Within DFT (PBEsol), substitutional Pt on the Pd site (PtPd) in SrPdIn (Pnma) (site fraction 1/8) is found to have a substitution energy of -0.32 eV.
Within OFR2, Ta substituting for Ti in Hf3Ti2C5 (C2/m) (1 in 6) is found to have a DOS within ~0.4 eV of EF of 0.159 states/eV per atom.
CoNi3Cu6 (C2) was studied in DFT (r2SCAN), where its formation energy per atom equals 0.05 eV/atom.
Within PET-OMAD-S (machine-learned potential), Pt substituting for Ca in CaGe2O5 (P-1) (1 in 4) is found to have a substitution energy of 8.53 eV.
Within hybrid DFT (HSE06), GaB4As2P2Sb (P1) is found to have a volume per atom of 15.0 Å3/atom.
Within PBEsol+D3, an isolated sheet of Sb2S2Te (R-3m) (2L) is found to have an E_vac − E_CBM of 4.92 eV.
Rb4Cu3AuO8 (Cm) was studied in hybrid DFT (HSE06) (remark: doubtful: two programs disagree under PBEsol), where its computed band gap equals 2.62 eV.
ZrTa5Ru6 (P2/m) was studied in DFT (r2SCAN), where its a equals 4.524 Å, its b-axis lattice constant equals 6.170 Å, its unit-cell edge length c equals 7.070 Å, its ρ equals 13.90 g/cm^3, its average nearest-neighbor distance equals 2.692 Å and its angle between the a and c axes of the conventional cell equals 104.1 °.
The (100) surface of Y5CS5 (C2/m) (5.7 Å film) was studied in hybrid DFT (HSE06), where its DOS within ~0.2 eV of EF equals 0.194 states/eV per atom.
Within DFT (r2SCAN), Ag substituting for Cu in VAu6Cu (Pmmm) (1 in 4) (remark: doubtful: the cells may be in different spin or electronic states, so their differences needn't come from the stated change) is found to have a DOS within ~0.4 eV of EF of 0.577 states/eV per atom.
The (100) surface of Zn2GaPN4 (I-4) (11.1 Å film) was studied in DFT (PBEsol), where its ionisation energy equals 6.22 eV.
A neutral Nb vacancy in Nb2CrPt9 (P4/mmm) (24-atom cell) was studied in optPBE-vdW, where its DOS within ~0.4 eV of EF equals 0.826 states/eV per atom, its spin polarisation near the Fermi level equals 34.98 %, its total spin moment per cell equals 6.251 Bohr magnetons and its largest local magnetic moment (spin contribution) equals 3.171 Bohr magnetons.